{"compound": "gas-phase dissociation Si(nPr)Cl → Si(nPr) + Cl", "method": "r2SCAN-D4//ωB97X-D3(BJ)", "remark": "not checked against measurements", "bond dissociation energy (BDE) at 0 K [eV]": 4.49}
{"compound": "gas-phase dissociation Ta(NtBu)(NH2)2 → Ta(NH2)2 + NtBu", "method": "PBE0-D3(BJ)//ωB97X-D3(BJ)", "remark": "not checked against measurements", "bond dissociation energy (BDE) at 0 K [eV]": 5.99}
{"compound": "gas-phase dissociation Ir(OMe) → Ir + OCH3", "method": "B2GP-PLYP-D3(BJ)//ωB97X-D3(BJ)", "remark": "not checked against measurements", "bond dissociation energy (BDE) at 0 K [eV]": 2.86}
{"compound": "the gas-phase dissociation Hf(EtCp)(NMe2)2 → Hf(NMe2)2 + EtCp", "method": "r2SCAN-D4//ωB97X-D3(BJ)", "remark": "not checked against measurements", "bond dissociation energy (BDE) at 0 K [eV]": 4.35}
{"compound": "RhF2(NH2) → RhF(NH2) + F (gas phase)", "method": "ωB97M-V//ωB97X-D3(BJ)", "remark": "not checked against measurements; a ground state's spin is unsure", "bond dissociation energy (BDE) at 0 K [eV]": 3.42}
{"compound": "the gas-phase dissociation TaF3Cl2 → TaF2Cl2 + F", "method": "ωB97M-V//ωB97X-D3(BJ)", "remark": "not checked against measurements", "bond dissociation energy (BDE) at 0 K [eV]": 5.65}
{"compound": "SnHBr2 → SnBr2 + H (gas phase)", "method": "PBE0-D3(BJ)//ωB97X-D3(BJ)", "remark": "not checked against measurements", "bond dissociation energy (BDE) at 0 K [eV]": 1.08}
{"compound": "TeOF4 → TeF4 + O (gas phase)", "method": "CCSD(T)//ωB97X-D3(BJ)", "remark": "not checked against measurements", "bond dissociation energy (BDE) at 0 K [eV]": 1.96}
{"compound": "the gas-phase dissociation W(CO)3(N2) → W(CO)3 + N2", "method": "B2GP-PLYP-D3(BJ)//ωB97X-D3(BJ)", "remark": "not checked against measurements", "bond dissociation energy (BDE) at 0 K [eV]": 1.12}
{"compound": "the gas-phase dissociation GaO2 → GaO + O", "method": "B2GP-PLYP-D3(BJ)//ωB97X-D3(BJ)", "remark": "not checked against measurements", "bond dissociation energy (BDE) at 0 K [eV]": 3.18}
{"compound": "BClBr → BBr + Cl (gas phase)", "method": "CCSD(T)//ωB97X-D3(BJ)", "remark": "not checked against measurements", "bond dissociation energy (BDE) at 0 K [eV]": 3.40}
{"compound": "gas-phase dissociation nPrSH → CH2CH2SH + CH3", "system": "parent molecule: 1-propanethiol", "method": "ωB97M-V//ωB97X-D3(BJ)", "remark": "not checked against measurements", "bond dissociation energy (BDE) at 0 K [eV]": 3.77}